First-principles data

| crystal | space group | method | mean electron mass [electron masses] |
|---|---|---|---|
| Rb2CuI2Cl2 | Cmce | r2SCAN+rVV10 | 7.70 |
| YErO2Br2 | P4mm, no. 99 | r2SCAN+rVV10 | 0.58 |
| AuO2F4 | P-1, no. 2 | r2SCAN+rVV10 | 2.20 |
| Sc4Y3LaO12 | Pm, no. 6 | r2SCAN | 2.40 |
| C2Br2F4 | P21/c | r2SCAN+rVV10 | 2.90 |
| C4H10N8O6 | P-1, no. 2 | r2SCAN+rVV10 | 32.00 |
| SrRhTeO6 | P-31c | r2SCAN | 6.10 |
| C12H17NO3S | P-1, no. 2 | r2SCAN+rVV10 | 15.00 |
| CdHgGeO4 | Cmcm, no. 63 | r2SCAN | 0.27 |
| Ta2Ir2SnSi | Pm | r2SCAN | 0.31 |
| TiK2F8 | C2/m, no. 12 | r2SCAN | 15.00 |
| Rb2Fe4O7 | P-31m | r2SCAN+U | 7.00 |
| Rb2MgSnSe4 | I-42m | r2SCAN+rVV10 | 0.41 |
| MgTiI4 | P2/m | r2SCAN+U+rVV10 | 5.00 |
| SnLaCsI6 | P312, no. 149 | r2SCAN+rVV10 | 10.00 |
| Np3PaRb2O12 | P1, no. 1 | r2SCAN | 6.40 |